Simulation summary

At the r²SCAN+rVV10 level, a BaY2Sn2Se(001) slab (Pmmn) shows a surface energy of 0.4 J/m2.

According to r²SCAN+rVV10, KSc4Zr4Nb2C9F2 (R-3m) has a volume of 13 Å³/atom.

According to HSE06, Bi3Al5O12 (Ia-3d) has a calculated band gap of 4.4 eV.

According to r²SCAN, Cu6GeSi2S9 (P1) has a density of 4.16 g/cm³, an energy above competing phases of 16 meV/atom and a cohesive energy of 4.00 eV/atom.